Calculated properties

Sr7Mg16NiP16 (Cm) by PBEsol → formation energy -0.86 eV per atom
Sc2CoZn (P4/mmm) by r2SCAN → formation energy -0.38 eV per atom
BaGaN (C2/m) by HSE06 → formation energy -0.49 eV per atom
Tm2AgIn (P4/mmm) by r2SCAN → formation energy -0.48 eV per atom
La2SnSb (Cmcm) by r²SCAN+rVV10 → formation energy -1.22 eV per atom
pyrite-type MgO2 by r2SCAN → formation energy -1.89 eV per atom; vs experiment: formation enthalpy -622 kJ/mol (298 K)
Al2SbP (R3m) by r²SCAN+rVV10 → formation energy -0.39 eV per atom
Bi2MgMnO6 (P21/c) by r2SCAN → formation energy -1.85 eV per atom
HgZn4Se5 (R3m) by r²SCAN+rVV10 → formation energy -0.69 eV per atom
Ca7ScF16 (Fm-3m) by r2SCAN → formation energy -4.15 eV per atom
Tl2ZnGeTe4 (I-42m) by HSE06 → formation energy -0.34 eV per atom
β-Mg17Al12 by r2SCAN → formation energy -0.02 eV per atom; vs experiment: formation enthalpy -110 kJ/mol (α-Mn type)
Li2Mg3Si2 (R3m) by r2SCAN → formation energy -0.24 eV per atom
Zr2CTe (P63/mmc) by r2SCAN → formation energy -1.05 eV per atom
CuSbTe (Pnma) by r2SCAN → formation energy -0.08 eV per atom
LiSrP (P63/mmc) by r2SCAN → formation energy -1.16 eV per atom
Sr7Mg16CrP16 (C2/m) by r²SCANh → formation energy -1.07 eV per atom
Mn3CoSi4 (R3) by PBEsol → formation energy -0.56 eV per atom
Hf3Nb2Ge3 (P63/mcm) by r2SCAN → formation energy -0.73 eV per atom
In2AsP (P-4m2) by r²SCANh → formation energy -0.41 eV per atom
YAgSe2 (P212121) by r²SCAN+rVV10 → formation energy -1.42 eV per atom
Al15TiW8O48 (P312) by r2SCAN → formation energy -2.82 eV per atom
Ta3Ru4Cu (Im-3m) by r2SCAN → formation energy -0.34 eV per atom
Fe8Al (I4/mmm) by r2SCAN → formation energy -0.06 eV per atom